DFT results

[r2SCAN+rVV10] Ga4N3Sb (space group P3m1), at p = 2 GPa: change in volume = -2.810 %
[PBE] GeSi5C6 (space group P3m1), at p = 4 GPa: change in volume = -1.856 %
[PBEsol] SnSi4C3Ge2 (space group R3m), at p = 3 GPa: change in volume = -2.492 %
[PBEsol] Hg2SeTe (space group R3m), at p = 1.5 GPa: change in volume = -2.991 %
[PBEsol] Mn2Fe2CoNi3 (space group P4mm), at p = 10 GPa: change in volume = -4.063 %
[PBE] TiCoNiSi6 (space group P3m1), at p = 2.5 GPa: change in volume = -1.672 %
[PBEsol] GdYN2 (space group P-6m2), at 15 GPa: change in volume = -8.865 %
[PBEsol] ZnSnN2 (space group R3m), at p = 6 GPa: change in volume = -3.814 %
[r2SCAN+D3(BJ)] CdSnO2 (space group P4mm), at 2 GPa: change in volume = -4.911 %
[PBE+D3(BJ)] Zr2Pd3AlCl2 (space group I-4m2), at p = 1.5 GPa: change in volume = -2.648 %
[PBE+D3(BJ)] 1T-PtSe2, at p = 2 GPa: change in volume = -2.891 %
[PBEsol] GeWO5 (space group I4mm), at p = 4.5 GPa: change in volume = -3.124 %